DFT results

Ta₂AlC MAX phase (No. 194), (112̄0) in-plane biaxial strain of -3%, no out-of-plane cell relaxation; HSE; theoretical band gap: 0.00 eV [experimental value: unstrained Ta2AlC (211 MAX phase, P63/mmc): band gap 0 eV (a metal, no gap)]
NiSn₄ (No. 139), -2.4% biaxial strain parallel to (001); r²SCAN; lattice constant a: 4.280 Å; lattice constant c: 12.42 Å; density: 7.787 g/cm³; mean distance to the nearest neighbour: 2.671 Å; shortest distance from Sn to its first shell of neighbours: 2.671 Å; longest distance from Sn to its first shell of neighbours: 3.198 Å
Zr₃MoRu₂ (No. 123); r²SCAN; lattice constant a: 3.272 Å; lattice constant c: 9.936 Å; density: 8.925 g/cm³; mean distance to the nearest neighbour: 2.837 Å
FeGa (No. 63); WC (remark: not the ground state); density of states within about 0.2 eV of the Fermi level: 0.871 states/eV per atom; mean Fermi velocity: 2.783 10⁵ m/s; spin polarisation near the Fermi level: -51.81 %; largest spin moment on one atom: 2.014 μB